Calculated properties

At the r²SCAN+rVV10 level, the reaction Ru(tmm)(CO)3 → C7H5O3Ru* + H* (by C-H scission; Ru(tmm)(CO)3 = tricarbonyl(trimethylenemethane)ruthenium) on clean (111) surface of copper (surface cell area 0.88 nm²) (remark: not checked against measurements) shows an E(adsorbed products) − E(separated reactants) of -0.54 eV.